Calculated properties

the reaction Pt(MeCp)(CH3)3(g) + SiH3CH3(g) → PtSi(s) + cyclo[C(CH2)CHCHCHCH](g) + 2 C2H4(g) + 4 H2(g) by CCSD(T) with measured sublimation enthalpies and rev-vdW-DF2's formation energy of the solid -> reaction enthalpy at 298 K 0.37 eV
GaN, Li interstitial (Li_i), charge state +1, free-carrier scattering neglected, defect concentration 1 × 10²⁰ cm⁻³, directionally averaged by HSE06 (partly with r2SCAN force constants) + T-matrix and Boltzmann transport (remark: the same calculation in r2SCAN missed its lab check on dopants that give free carriers; the defect's scattering is probably a little low) -> lattice thermal conductivity at 200 K 268 W/(m K), lattice thermal conductivity at 400 K 119 W/(m K), lattice thermal conductivity at 600 K 79.2 W/(m K)